Within r2SCAN+U+rVV10 shifted to the HSE06 gap, RbNaCo2Cl8 (space group P1) is found to have a RI at 589 nm (vibration direction 26° from b) of 1.99, a refractive index at 589 nm in a direction 38° from the a axis of 1.99 and a refractive index (589 nm, 25° from c) of 2.01.
Within r2SCAN+rVV10 shifted to the HSE06 gap, C8H14N4O (space group P-1) is found to have a refractive index at 589 nm in a direction 43° from the a axis of 1.52, a refractive index at 589 nm in a direction 48° from the a axis of 1.70 and a RI at 589 nm (vibration direction 24° from b) of 1.96.
Within r2SCAN+U shifted to the HSE06 gap, LiVCl3 (space group C2/m) is found to have a n(589 nm) nearly ⊥ ab of 1.75, a refractive index along the b axis at 589 nm of 1.77 and a refractive index at 589 nm in a direction 3° from the a axis of 1.78.
Tl2PbPuF8 (space group Pmmm) was studied in r2SCAN shifted to the HSE06 gap, where its refractive index at 589 nm for light polarized along a equals 1.81, its refractive index along the b axis at 589 nm equals 1.81 and its refractive index along the c axis at 589 nm equals 1.82.